First-principles data

With PBEsol, we obtain for the band of the antisymmetric C-H stretch of CH3 bonded to N (the lower in wavenumber of 2 such; 7 modes per cell) at the reacting site after the step Mg-O-H* + Hf(NMe2)4 → Mg-O-Hf(NMe2)3* + HNMe2 (earlier: MgCp2 binds at O-H and loses Cp as CpH, then H2O replaces the grafted group's Cp with OH, releasing CpH) on α-cristobalite SiO2(101) surface with 4.9 single silanol groups per nm² (1.6 nm² cell) (remark: such values missed their lab check in r2SCAN+rVV10; the product may have lower forms) a harmonic wavenumber (intensity-weighted mean) of 2915 cm-1.